Calculated properties

We ran GGA-PBEsol on Ca2NF (space group P-3m1) and found that its ΔEf is -2.0 eV per atom.
When ScCu3In2O6 (space group C2/m) is calculated with DFT-LDA (remark: doubtful: it includes the strain energy of another functional's geometry), the ΔEf is -1.8 eV per atom.